DFT results

According to HSE06, Ho3 K3 Np1 S8 (R-3m, rhombohedral) (remark: 4f levels left out) has a calculated Eg (direct) of 3.13 eV.